Computed values

Within harmonic transition-state theory on r2SCAN+rVV10//rev-vdW-DF2, *MoI$_4$ → *MoI$_3$ + *I on Mo(110) predosed with hydrogen to 10.7 atoms nm⁻² (1.12 nm² cell) (remark: the same calculation in rev-vdW-DF2 missed its lab check on clean surfaces' barriers; the barrier may be too high, as the path starts above the reactants' lowest state; any barrier to entering the layer is left out; may be too fast, as any rise to the separated fragments isn't counted) is found to have a base-10 logarithm of the reaction probability per incident gas molecule at 300 °C, if not blocked by the layer of 0.0.

the reaction Rh(CH2CHCHCH2)(Cp)* → Rh(CH2CHCHCH2)* + (Cp)* on Rh(111) precovered with 12.7 H per nm² (1.57 nm² cell) was studied in harmonic transition-state theory on optB88-vdW//rev-vdW-DF2 (remark: the same calculation in rev-vdW-DF2 missed its lab check on clean surfaces' barriers; may be too fast, as any rise to the separated fragments isn't counted), where its base-10 logarithm of the reaction probability per incident gas molecule at 300 °C, if not blocked by the layer equals 0.0.

Within harmonic transition-state theory on rev-vdW-DF2, *IrF$_6$ → *IrF$_5$ + *F on Ir(111) predosed with boron to 21.3 atoms nm⁻² (1.03 nm² cell) (remark: this method missed its lab check on clean surfaces' barriers; the surface itself rearranges; the search may have missed a lower arrangement of the layer; may be too fast, as any rise to the separated fragments isn't counted) is found to have a base-10 logarithm of the reactive sticking coefficient at 300 °C of 0.0.

the reaction Al(N(CH3)2)3* → Al(N(CH3)2)2* + N(CH3)2* on Al-terminated RuAl(100) precovered with 14.9 Al per nm² (1.61 nm² cell) was studied in harmonic transition-state theory on rev-vdW-DF2 (remark: this method missed its lab check on clean surfaces' barriers; the layer is metastable; may be too fast, as any rise to the separated fragments isn't counted), where its base-10 logarithm of the reactive sticking coefficient at 300 °C equals 0.0.

the elementary step Ru(C2H5)Cp(CO)2* → Ru(C2H4)Cp(CO)2* + H* on the Ru(0001) surface precovered with 5.0 C$_2$H$_5$ species per nm² (1.59 nm² cell) was studied in harmonic transition-state theory on rev-vdW-DF2 (remark: this method missed its lab check on clean surfaces' barriers; the layer rearranges into a higher form than its reference, and a lower one may exist; the search may have missed a lower arrangement of the layer; any barrier to entering the layer is left out; may be too fast, as any rise to the separated fragments isn't counted), where its base-10 logarithm of the reaction probability per incident gas molecule at 300 °C, if not blocked by the layer equals -6.6.

the decomposition of surface-bound SiH$_2$I$_2$ to surface-bound SiHI$_2$ and H on Si-terminated PtSi(011) (b < a < c) bearing an I precoverage of 6.3 per nm² (1.58 nm² cell) was studied in harmonic transition-state theory on optB88-vdW//rev-vdW-DF2 (remark: the same calculation in rev-vdW-DF2 missed its lab check on clean surfaces' barriers), where its base-10 logarithm of the reaction probability per incident gas molecule at 300 °C, if not blocked by the layer equals -17.7.

the reaction Co(iPr-dad)2* → Co(CH3CH(CH3)NCHCNCH(CH3)CH3)(iPr-dad)* + H* on Si-terminated CoSi2(111) precovered with 2.0 N(CH3)2 per nm² (1.49 nm² cell, iPr-dad: 1,4-diisopropyl-1,4-diazabutadiene) was studied in harmonic transition-state theory on optB88-vdW//rev-vdW-DF2 (remark: the same calculation in rev-vdW-DF2 missed its lab check on clean surfaces' barriers; the barrier may be too high, as the path starts above the reactants' lowest state; any barrier to entering the layer is left out; may be too fast, as any rise to the separated fragments isn't counted), where its base-10 logarithm of the reaction probability per incident gas molecule at 300 °C, if not blocked by the layer equals -2.7.

the reaction SiH3N(CH3)2* → SiH2N(CH3)2* + H* on Si-terminated tetragonal MoSi2(112) precovered with 1.8 C6H6 per nm² (1.65 nm² cell) was studied in harmonic transition-state theory on rev-vdW-DF2 (remark: this method missed its lab check on clean surfaces' barriers; the barrier may be too high, as the path starts above the reactants' lowest state; any barrier to entering the layer is left out; may be too fast, as any rise to the separated fragments isn't counted), where its base-10 logarithm of the reaction probability per incident gas molecule at 300 °C, if not blocked by the layer equals -3.9.

dissociation of adsorbed SiCl$_4$ into SiCl$_3$* and Cl* on Si-terminated WSi$_2$(112) (tetragonal phase) bearing 9.6 CO per nm² (1.24 nm² cell) was studied in harmonic transition-state theory on RPBE//rev-vdW-DF2 (remark: the layer has a lower arrangement that the search missed; the barrier may be too high, as the path starts above the reactants' lowest state; the surface itself rearranges; counts from the reactant's rearranged layer; the top may be too high, as its layer is in a higher form than the reactant's; the search may have missed a lower arrangement of the layer; may include a further rebuilding of the surface; the layer is metastable; the barrier may be too low, as DFT didn't follow the whole path; may be too fast, as any rise to the separated fragments isn't counted), where its base-10 logarithm of the reaction probability per incident gas molecule at 300 °C, if not blocked by the layer equals -19.9.

the reaction SiCl$_4$* → SiCl$_3$* + Cl* on Si-terminated TaSi$_2$(10-12) precovered with 6.5 CH$_3$O per nm² (1.53 nm² cell) was studied in harmonic transition-state theory on RPBE//rev-vdW-DF2 (remark: the barrier may be too high, as the path starts above the reactants' lowest state; the surface itself rearranges; the layer rearranges into a higher form than its reference, and a lower one may exist; the barrier may be too low, as DFT didn't follow the whole path; may be too fast, as any rise to the separated fragments isn't counted), where its base-10 logarithm of the reaction probability per incident gas molecule at 300 °C, if not blocked by the layer equals -22.1.

Within harmonic transition-state theory on RPBE//rev-vdW-DF2, Cl loss from AlCl3* to give AlCl2* and Cl* on the Al-terminated (110) facet of Al3Ta already carrying 7.2 Br adatoms per nm² (1.4 nm² cell) (remark: the layer has a lower arrangement that the search missed; the surface itself rearranges; may include a further rebuilding of the surface; any barrier to entering the layer is left out; may be too fast, as any rise to the separated fragments isn't counted) is found to have a base-10 logarithm of the reaction probability per incident gas molecule at 300 °C, if not blocked by the layer of -12.6.

the reaction AlI3* → AlI2* + I* on Al-terminated θ-CuAl2(001) precovered with 2.2 Me-amd per nm² (1.83 nm² cell, Me-amd: N,N'-dimethylacetamidinate) was studied in harmonic transition-state theory on RPBE//rev-vdW-DF2 (remark: the layer has a lower arrangement that the search missed; the layer rearranges into a higher form than its reference, and a lower one may exist; may be too fast, as any rise to the separated fragments isn't counted), where its base-10 logarithm of the reaction probability per incident gas molecule at 300 °C, if not blocked by the layer equals -4.6.